{"compound": "Sc₄BiSe₃", "space_group": "Pmmm, No. 47", "system": "+2.4% strain along the [010] axis, no transverse cell relaxation", "method": "r²SCAN", "density of states within about 0.2 eV of the Fermi level [states/eV per atom]": 0.578, "energy relative to the unstrained cell [meV/atom]": 6.377, "uniaxial stress, positive in tension [GPa]": 3.707}
{"compound": "Mg₃Pd₂Zn", "space_group": "Cmmm, No. 65", "method": "r²SCAN", "density of states within about 0.2 eV of the Fermi level [states/eV per atom]": 0.311}
{"compound": "AgCu₇", "space_group": "P2/m, No. 10", "method": "PBEsol", "density of states within about 0.2 eV of the Fermi level [states/eV per atom]": 0.278}
{"compound": "Pt₅Ni₃", "space_group": "I4̄m2, No. 119", "method": "r2SCAN-L", "density of states within about 0.2 eV of the Fermi level [states/eV per atom]": 1.475, "spin polarisation near the Fermi level [%]": -42.30, "largest spin moment on one atom [μB]": 0.808}
{"compound": "Ta₂CoCuAl₄", "space_group": "R3̄m, No. 166", "method": "OFR2", "density of states within about 0.2 eV of the Fermi level [states/eV per atom]": 0.664}
{"compound": "PtPd₂Al", "space_group": "Fmmm, No. 69", "system": "uniaxial [100] strain of -2%", "method": "r²SCAN", "density of states within about 0.2 eV of the Fermi level [states/eV per atom]": 0.565, "energy relative to the unstrained cell [meV/atom]": 1.025, "uniaxial stress, positive in tension [GPa]": -0.954}
{"compound": "IrPt₂PdSi₄", "space_group": "Pm, No. 6", "system": "biaxially strained by +2% in the (010) plane", "method": "r²SCAN", "density of states within about 0.2 eV of the Fermi level [states/eV per atom]": 0.213, "energy relative to the unstrained cell [meV/atom]": 9.072, "mean in-plane stress, positive in tension [GPa]": 4.560}
{"compound": "TaS₂", "space_group": "R3̄m, No. 166", "system": "at a pressure of 4 GPa", "method": "r²SCAN", "density of states within about 0.2 eV of the Fermi level [states/eV per atom]": 0.471, "mean Fermi velocity [10⁵ m/s]": 5.612}
{"compound": "FeIn₄", "space_group": "Im3̄m, No. 229", "method": "r²SCAN", "density of states within about 0.2 eV of the Fermi level [states/eV per atom]": 0.726}
{"compound": "LuScMn₄C₄", "space_group": "F222, No. 22", "method": "AM05", "density of states within about 0.2 eV of the Fermi level [states/eV per atom]": 0.748}
{"compound": "TiVMo₂O₆", "space_group": "R3, No. 146", "method": "r²SCAN", "density of states within about 0.2 eV of the Fermi level [states/eV per atom]": 0.314}
{"compound": "Ba2ScBiN6", "space_group": "P4/mmm", "system": "+1.6% uniaxial strain along [110]", "method": "HISS", "density of states within about 0.2 eV of the Fermi level [states/eV per atom]": 0.562, "energy relative to the unstrained cell [meV/atom]": -1.634, "uniaxial stress, positive in tension [GPa]": -1.378}
{"compound": "Ca₂Au₄GaGe₃", "space_group": "P4̄m2, No. 115", "system": "at a pressure of 8 GPa", "method": "WC", "remark": "doubtful: the average over energy may be far from the value at the Fermi level itself, and can even change the other way", "density of states within about 0.2 eV of the Fermi level [states/eV per atom]": 0.376}
{"compound": "Pd₅Ag₂Bi", "space_group": "I4/mmm, No. 139", "method": "SCAN+rVV10", "density of states within about 0.2 eV of the Fermi level [states/eV per atom]": 0.453}
{"compound": "BaMgCu", "space_group": "P4/nmm, No. 129", "method": "PBEsol", "density of states within about 0.2 eV of the Fermi level [states/eV per atom]": 0.755}
{"compound": "ZrNi2Si2", "space_group": "I4/mmm", "system": "+1% biaxial strain in the (100) plane", "method": "PBEsol", "density of states within about 0.2 eV of the Fermi level [states/eV per atom]": 0.613, "energy relative to the unstrained cell [meV/atom]": 2.552, "mean in-plane stress, positive in tension [GPa]": 2.977}
{"compound": "CaScAl₆", "space_group": "P4/mmm, No. 123", "system": "biaxially strained by +3% in the (001) plane", "method": "HSE06", "density of states within about 0.2 eV of the Fermi level [states/eV per atom]": 0.295}
{"compound": "CaIn₂Pb", "space_group": "P4/mmm, No. 123", "method": "LAK", "density of states within about 0.2 eV of the Fermi level [states/eV per atom]": 0.432, "mean Fermi velocity [10⁵ m/s]": 8.258}
{"compound": "IrBr₂I₂", "space_group": "Cmmm, No. 65", "method": "r²SCAN", "density of states within about 0.2 eV of the Fermi level [states/eV per atom]": 0.939}
{"compound": "Ga₃AlBSb₅", "space_group": "R3m, No. 160", "method": "LDA", "density of states within about 0.2 eV of the Fermi level [states/eV per atom]": 0.033}
{"compound": "AuCd5Ga4", "space_group": "R-3m", "system": "on the lattice of AuZn5Ga4", "method": "r²SCAN", "density of states within about 0.2 eV of the Fermi level [states/eV per atom]": 0.285}
{"compound": "Au₃InBi", "space_group": "P3m1, No. 156", "system": "biaxially strained by +1% in the (0001) plane", "method": "WC", "density of states within about 0.2 eV of the Fermi level [states/eV per atom]": 0.365, "mean in-plane stress, positive in tension [GPa]": 1.234}
{"compound": "In₂GaSbN₄", "space_group": "Amm2, No. 38", "system": "in the In₂GaAlN₄ lattice", "method": "LAK", "density of states within about 0.2 eV of the Fermi level [states/eV per atom]": 0.231}
{"compound": "ScIr2Co", "space_group": "P4/mmm", "method": "LDA", "density of states within about 0.2 eV of the Fermi level [states/eV per atom]": 1.160, "mean Fermi velocity [10⁵ m/s]": 3.348, "spin polarisation near the Fermi level [%]": -10.07, "largest spin moment on one atom [μB]": 0.341}